Computed values

Within DFT (PBEsol), cubic IrMn3N (iridium manganese nitride) in Pm-3m, #221 (remark: doubtful) is found to have a formation energy per atom of -0.28 eV atom⁻¹.

Mg2Cd3O5 in I-4m2 was studied in SCAN (remark: doubtful: it includes the strain energy of another functional's geometry), where its formation energy per atom equals -1.86 eV atom⁻¹.